{"compound": "orthorhombic CCl2F2", "space_group": "Fdd2, no. 43", "method": "TM", "remark": "doubtful: it includes the strain energy of another functional's geometry", "formation energy per atom [eV atom⁻¹]": -1.01}
{"compound": "rhombohedral Cd3Be2Se4Te", "space_group": "R3m, no. 160", "method": "PBEsol", "formation energy per atom [eV atom⁻¹]": -0.46}
{"compound": "Ru2CuAl3", "space_group": "P4/mmm", "method": "SevenNet-l3i5 (machine-learned potential)", "formation energy per atom [eV atom⁻¹]": -0.62}
{"compound": "rhombohedral MoB3", "space_group": "R-3m, no. 166", "method": "LDA", "remark": "doubtful: it includes the strain energy of another functional's geometry", "formation energy per atom [eV atom⁻¹]": -0.33}
{"compound": "tetragonal IrPtPdSi3", "space_group": "P4mm, no. 99", "method": "LAK", "remark": "doubtful: it includes the strain energy of another functional's geometry", "formation energy per atom [eV atom⁻¹]": -0.05}
{"compound": "InFeGaF6", "space_group": "C2", "method": "HSE06", "formation energy per atom [eV atom⁻¹]": -2.49}
{"compound": "TaMnCoAl", "space_group": "F-43m", "method": "PET-OMat-S+D3(BJ) (machine-learned potential)", "formation energy per atom [eV atom⁻¹]": -0.43}
{"compound": "CdSnAs2", "space_group": "Ama2", "expt.": "CdSnAs2 (I-42d): formation enthalpy -60.7 kJ/mol", "method": "PBEsol", "formation energy per atom [eV atom⁻¹]": -0.05}
{"compound": "triclinic Cs2SnO2", "space_group": "P-1, no. 2", "method": "r2SCAN", "formation energy per atom [eV atom⁻¹]": -1.54}
{"compound": "monoclinic C6Cl2As2S4", "space_group": "P21/c, no. 14", "method": "HSE06+D3(BJ)", "remark": "doubtful: it includes the strain energy of another functional's geometry", "formation energy per atom [eV atom⁻¹]": 0.16}
{"compound": "cubic SrVO3", "method": "SCAN", "remark": "doubtful: it includes the strain energy of another functional's geometry", "formation energy per atom [eV atom⁻¹]": -3.11}
{"compound": "tetragonal NbPSe", "space_group": "P4/nmm, no. 129", "method": "r2SCAN", "formation energy per atom [eV atom⁻¹]": -0.70}